Formula & System & Theory & Remark & IR intensity per cell with the field normal to the surface [km/mol] \\
\hline
α-cristobalite SiO2(101) with 4.9 single silanols per nm² & band of the O-H stretch of hydrogen-bonded OH bonded to Al and Si (one mode per cell) at the reacting site after the step Al-O-H* + HfCl4 → Al-O-HfCl3* + HCl (earlier: AlMe3 monomer binds at O-H and loses Me as CH4, then H2O replaces the grafted group's Me with OH, releasing CH4 (twice)), 1.6 nm² cell & PBEsol & not checked against measurements; the product may have lower forms & 280 \\